Computed values

Crystal & Space group & Case & Functional & Remark & Result \\
\hline
reaction SiH3N(CH3)2* → N(CH3)2* + SiH3* on Ni-terminated δ-Ni2Si(100) (axes b < a < c) precovered with 5.7 CO per nm² & - & surface cell area 1.05 nm² & r2SCAN+rVV10//rev-vdW-DF2 & the same calculation in rev-vdW-DF2 missed its lab check on clean surfaces' barriers; the layer rearranges into a higher form than its reference, and a lower one may exist; only an estimate, as no saddle converged & transition-state energy relative to the gas-phase reactant -1.06 eV; transition-state destabilisation relative to the clean surface, both energies referenced to the gas (positive = less stable) 0.56 eV \\
amorphous indium-gallium oxide (3:1 In:Ga) & - & In atom (bonded to 5 O; to 6 O without the defect; 3.92 Å from the defect) at interstitial H (charge -1; as a hydroxyl; nearest metals In at 2.4 Å, In at 2.6 Å, In at 2.8 Å, In at 2.8 Å and In at 3.5 Å) & r²SCAN & such values missed their lab check, which had only other elements; a learned potential made the glass; it may ionize in a larger cell; metals trap two of the electrons, and in HSE06 such forms are almost never as stable as charge +1; includes a lasting rearrangement of the glass & ¹¹⁵In nuclear quadrupole coupling constant (C_Q) -265 MHz; η (EFG) 0.20 \\
amorphous SiO$_2$ with 4.1 OH groups/nm² & - & N atom (in C2H6NZr; bonded to 2 C and Zr) of the adsorbed product of the step O-H* + (O)2Zr(NMe2)2* → (O)3Zr(NMe2)* + HNMe2 (earlier: Zr(NMe2)4 binds at O-H and loses NMe2 as HNMe2, then the grafted group loses NMe2 as HNMe2 to another O-H), at a coverage of 0.69/nm² & HSE06 ΔSCF on r2SCAN+rVV10 geometries & its lab check passed, but had no case like this; one small patch, and a learned potential made the glass; the surface is metastable, as it has a lower form; the product may have lower forms & BE(N 1s) relative to E$_{vac}$ of the surface prior to adsorption (single-line experimental calibration) 403.94 eV \\
gaseous CrO2(OiPr)2 & - & name: diisopropoxodioxochromium & binary-encounter-Bethe (BEB) theory on Hartree-Fock orbitals with an ωB97M-V threshold & not checked against measurements; its ionization threshold is unsure & maximum total EI cross section 22.5 Å²; electron ionization (EI) cross-section peak energy 89 eV \\
wurtzite AlN & P6$_3$mc, hexagonal & Tc atom occupying an Al lattice site, charge +2, spin 1, about C3v symmetry, nucleus: Al with 4 N at 1.86 to 1.96 Å, 3.18 Å from the atom with the most spin, mean of 6 alike & HSE06 & the isotropic part lacks core polarization & principal ²⁷Al hyperfine coupling of smallest magnitude 7.06 MHz; intermediate-magnitude principal value of the ²⁷Al hyperfine tensor 7.28 MHz; ²⁷Al principal hyperfine constant A$_{ii}$ (largest in magnitude) 10.9 MHz \\
non-crystalline In–Ga–Zn oxide with [In]:[Ga]:[Zn] = 5:1:6 & - & H atom (neighbours Zn at 1.73 Å (which has 3 O), Zn at 1.74 Å (3 O), Zn at 1.95 Å (3 O); nearest O at 2.74 and 2.81 Å) at an O vacancy holding two H (charge 0; as two H on metals; the missing O was bonded to 4 Zn; nearest metals Zn at 1.9 Å, Zn at 1.9 Å, Zn at 1.9 Å, Zn at 2.2 Å and Ga at 3.5 Å) & r²SCAN & such values missed their lab check, which had only other elements; a learned potential made the glass & ²H quadrupolar coupling constant (C_Q) -0.042 MHz; η (EFG) 0.65 \\
aqueous cleavage of the Ga-O bond of Ga(OH)2(H2O)-OZn(OH)(H2O)2 (a cluster model of an oxide of In, Ga, Zn or Sn, such as IGZO or ITO) by OH⁻ & - & microsolvated by 3 additional H2O, c(etchant) = 1 mol/L, bond hydrolysis & B3LYP-D4/C-PCM & this method missed its lab check; the metal has fewer neighbors than in many solids, so may react far more easily than its film; the metal may hold too few waters; ωB97M-V's barriers on metals are below measured ones; forms with a further bridge, which can be much lower, were left out & rise in G at 25 °C evaluated between the same two points as the ωB97M-V barrier 34.7 kJ mol⁻¹ \\
hydroxylated monoclinic-HfO$_2$($\bar{1}$11) carrying 2.3 terminal and 2.3 bridging OH/nm², after 3.1/nm² substitutions of Cl for OH & - & one impact of a neutral 25 eV Ar atom, normally incident, aimed 0.33 Å from Hf at depth 1.4 Å and 1.66 Å from O at depth 0.9 Å, substrate temperature 0 K, depths relative to the highest substrate atom, negative above it & r2SCAN molecular dynamics & one trajectory, not a mean & slab kinetic energy at 1.2 fs 0.00 eV; slab kinetic energy at 7.1 fs 0.00 eV; slab kinetic energy at 13 fs 0.00 eV; slab kinetic energy at 18.9 fs 0.01 eV; slab kinetic energy at 24.9 fs 0.20 eV; slab kinetic energy at 30.1 fs 2.92 eV \\
the reaction Si2H6* → 2 SiH3* on Rh(111) precovered with 1.3 hfac per nm² & - & 1.57 nm² cell, hfac: hexafluoroacetylacetonate & harmonic transition-state theory on RPBE//rev-vdW-DF2 & it may split as it lands; the path may rise further; only an estimate, as no saddle converged; further bonds break past the saddle; the reactant is unbound in this method, so this means little & decadic logarithm of the forward rate coefficient in s⁻¹ at 200 °C 6.5; decadic logarithm of the forward rate coefficient in s⁻¹ at 300 °C 7.3; decadic logarithm of the forward rate coefficient in s⁻¹ at 400 °C 7.8 \\
amorphous indium-zinc oxide (1:5 In:Zn) & - & O atom (bonded to 1 In and 3 Zn at 1.92 to 2.08 Å), quenched sample no. 5, free of defects & r²SCAN & such values missed their lab check; a learned potential made the glass & nuclear quadrupole coupling constant C_Q of ¹⁷O 1.54 MHz; η (EFG) 0.36 \\
zinc-blende InP & F-43m & O on P's site next to S on P's site, charge +1, spin 1/2, about Cs symmetry, nucleus: In with 1 O at 2.31 Å and 3 P at 2.56 to 2.58 Å, 3.73 Å from the atom with the most spin & HSE06 & this charge is never the stable one; the isotropic part lacks core polarization & Fermi contact hyperfine parameter a of ¹¹⁵In 405 MHz; anisotropic ¹¹⁵In hyperfine interaction constant b (A∥ = a + 2b) 22.8 MHz \\
fluorinated α-Al$_2$O$_3$(0001), θ(F) = 10.2 nm⁻² & - & top Al atom (originally bonded to 3 F and 3 O) carrying 1 H (the surface has 1 F fewer), surface: rebuilt, cell area: 1.37 nm² & r2SCAN+rVV10 & a state may be metastable; the surface has many rebuilt forms, and lower ones may exist & distance the Al atom is displaced outwards 0.18 Å \\
Si(100)-2×1 surface saturated with H–Si–Si–OH dimers, all oriented the same way within a row & - & surface O atom (bonded to H and Si, and to Ti of the adsorbate; level with the adsorbate-free surface's top heavy atom) beside intact adsorbed Ti(OMe)4, at a coverage of 0.85/nm² & r2SCAN on r2SCAN+rVV10 geometries & the surface is metastable, as it has a lower form; at best metastable, as a reacted form is lower & ground-state Bader charge of O -1.46 e; q$_{Bader}$(O) with the core hole (hole charge included) -0.90 e \\
HfZrO$_4$ & Pc, monoclinic & vacancy–La defect pair (V$_\text{O}$–La$_\text{Zr}$), O site, CN = 1 Hf + 2 Zr, ⟨d⟩ = 2.11 Å, M = 1 μB (q = -2) and 0 μB (q = -3) & r2SCAN + one-dimensional multiphonon theory with HSE06 coupling & one charge is never the lowest (negative U); such values missed their lab check badly, and real capture can be far faster & direct multiphonon electron capture cross-section at 300 K, charge state -2 6.7e-21 cm² \\
the reaction ZrCpCl3* → Zr(cyclo[CCHCHCHCH])Cl3* + H* on Al-terminated D023-ZrAl3(110) & - & - & rev-vdW-DF2 & this method missed its lab check; further bonds break past the saddle & E$_a$ from the adsorbed reactant 0.88 eV; transition-state energy relative to the gas-phase reactant -0.76 eV \\
wurtzite GaN & P6$_3$mc, hexagonal & Pt atom occupying a Ga lattice site, defect conc. 1E20/cm3, q = -1, 2 unpaired e⁻, directional avg., excl. free-carrier scattering & r2SCAN + T-matrix and Boltzmann transport & this method missed its lab check on dopants that give free carriers; leaves out scattering by the defect's spin or reorientation & lattice thermal conductivity at 300 K with defect scattering from the mass difference only 110 W/m·K \\